[PBE0-D3(BJ)//ωB97X-D3(BJ)] the gas-phase ion-pair formation e⁻ + HfMeF2 → HfF2⁺ + CH3⁻ + e⁻ (remark: not checked against measurements): minimum energy thermochemically required for the reaction at 0 K = 10.76 eV